Calculated properties

ordered Sb$_{2}$Se$_{0.5}$Te$_{2.5}$ (space group Cm), at p = 2 GPa
functional: PET-OMat-S+D3(BJ) (machine-learned potential)
mean atomic volume: 28.6 Å³ per atom

NbVMoO$_{8}$ (space group Cm), uniaxial strain ε = +1% along [001]
functional: DFT (PBEsol)
mean atomic volume: 13.4 Å³ per atom

cubic Ba$_{2}$BiTaO$_{6}$ (space group Fm$\bar{3}$m), ε = +1.5% along [001], all other strain components zero
functional: DFT (PBE)
remark: without LO-TO splitting
ω$_{max}$(Γ): 763 cm-1

rock-salt CdO
functional: PET-OMat-S (machine-learned potential)
incompressibility: 122 GPa
expt.: bulk modulus = 140 GPa